According to r2SCAN, Au₇Cu₅Ba (Imm2) has a resistivity times mean free path along worst axis of 26.0 ×10⁻¹⁶ Ω m².
At the r2SCAN level, Au₄La₃Ca₃ (Amm2) shows a resistivity times mean free path along worst axis of 32.6 ×10⁻¹⁶ Ω m².